[r2SCAN+rVV10] trigonal Br6ErGeTl (space group P312, trigonal): electron density of states mass = 4.3 m_e, effective density of conduction states at 300 K = 2.2e+20 per cm³, distance to the next conduction band = 0.12 eV, hole mass = 1.7 m_e, hole density of states mass = 1.7 m_e, effective density of valence states at 300 K = 5.7e+19 per cm³
[r2SCAN+rVV10] monoclinic C6H4Ag2N2O5 (space group P2_1/c, monoclinic): electron density of states mass = 15 m_e, effective density of conduction states at 300 K = 1.5e+21 per cm³, distance to the next conduction band = 0.00 eV, hole mass = 5.3 m_e, hole density of states mass = 9.1 m_e, effective density of valence states at 300 K = 6.9e+20 per cm³
[r2SCAN+U] monoclinic Cr5O8Rb (space group C2/m, monoclinic): electron density of states mass = 9.6 m_e, effective density of conduction states at 300 K = 7.5e+20 per cm³, distance to the next conduction band of its spin = 0.01 eV, hole mass = 5.4 m_e, hole density of states mass = 5.2 m_e, effective density of valence states at 300 K = 2.9e+20 per cm³
[DFT (r2SCAN)] rhombohedral ordered Hg0.5Zn0.5S (space group R3m, rhombohedral): electron density of states mass = 0.11 m_e, effective density of conduction states at 300 K = 9.1e+17 per cm³, distance to the next conduction band = 2.03 eV, hole mass = 0.71 m_e, hole density of states mass = 1.6 m_e, effective density of valence states at 300 K = 5.3e+19 per cm³
[r2SCAN+rVV10] triclinic C17H18O3 (space group P-1, triclinic): electron density of states mass = 8.3 m_e, effective density of conduction states at 300 K = 6e+20 per cm³, distance to the next conduction band = 0.15 eV, hole mass = 7.9 m_e, hole density of states mass = 6.2 m_e, effective density of valence states at 300 K = 3.9e+20 per cm³
[DFT (r2SCAN)] CsKTeO3 (space group P-3m1): electron density of states mass = 2.5 m_e, effective density of conduction states at 300 K = 1e+20 per cm³, distance to the next conduction band = 0.71 eV, hole mass = 4.2 m_e, hole density of states mass = 13 m_e, effective density of valence states at 300 K = 1.2e+21 per cm³
[r2SCAN+rVV10] monoclinic As2InRbSn (space group C2/m, monoclinic): electron density of states mass = 0.88 m_e, effective density of conduction states at 300 K = 2.1e+19 per cm³, distance to the next conduction band = 0.73 eV, hole mass = 0.22 m_e, hole density of states mass = 0.96 m_e, effective density of valence states at 300 K = 2.3e+19 per cm³
[r2SCAN+rVV10] C11H15N3O6S (space group P21): electron density of states mass = 9.8 m_e, effective density of conduction states at 300 K = 7.7e+20 per cm³, distance to the next conduction band = 0.00 eV, hole mass = 10 m_e, hole density of states mass = 6.5 m_e, effective density of valence states at 300 K = 4.1e+20 per cm³
[DFT (r2SCAN)] rhombohedral Y(HCO2)3 (space group R3m, rhombohedral): electron density of states mass = 2.1 m_e, effective density of conduction states at 300 K = 7.6e+19 per cm³, distance to the next conduction band = 0.00 eV, hole mass = 2.1 m_e, hole density of states mass = 12 m_e, effective density of valence states at 300 K = 1e+21 per cm³
[DFT (r2SCAN)] trigonal BaLaNpO6 (space group P-31c, trigonal): electron density of states mass = 40 m_e, effective density of conduction states at 300 K = 6.3e+21 per cm³, distance to the next conduction band = 0.00 eV, hole mass = 2.9 m_e, hole density of states mass = 5.2 m_e, effective density of valence states at 300 K = 3e+20 per cm³
[r2SCAN+rVV10] rhombohedral BrOTh (space group R-3m, rhombohedral): electron density of states mass = 7.6 m_e, effective density of conduction states at 300 K = 5.3e+20 per cm³, distance to the next conduction band = 0.11 eV, hole mass = 2.6 m_e, hole density of states mass = 11 m_e, effective density of valence states at 300 K = 8.7e+20 per cm³
[r2SCAN+rVV10] triclinic C15H9Cl2NO3 (space group P-1, triclinic): electron density of states mass = 2.6 m_e, effective density of conduction states at 300 K = 1e+20 per cm³, distance to the next conduction band = 0.12 eV, hole mass = 5.9 m_e, hole density of states mass = 5.2 m_e, effective density of valence states at 300 K = 3e+20 per cm³